Simulation summary

Within DFT (r2SCAN), a vacancy on the O sublattice neighboring a Mg substitutional on Hf in ordered Hf₀.₅Zr₀.₅O₂ [Pc] (on the O site with 2 Hf + 2 Zr neighbours at a mean 2.19 Å, net spin 1 μB at charge -1 and 0 μB at charge -2, in a metastable form at charge -1) (remark: the host also self-traps holes; such barriers missed their lab check, and real ones can be far lower) is found to have a classical barrier for hole capture at charge state -2 (configuration-coordinate diagram) of 2.29 eV and a Marcus hole-capture barrier, q = -2 of 2.29 eV.
An interstitial H atom neighboring a Sc substitutional on Si in 4H-SiC (on the quasi-cubic site of Si, net spin 1 μB at charge -1 and 0 μB at charge -2, in a metastable form at charge -1) was studied in hybrid DFT (HSE06) (remark: one charge is never the lowest (negative U); such barriers missed their lab check, and real ones can be far lower), where its ΔE_b for electron capture, q = -1 (classical, from potential energy curves along the configuration coordinate) equals 0.34 eV and its nonradiative electron capture barrier in the Marcus approximation, charge state -1 before capture equals 0.71 eV.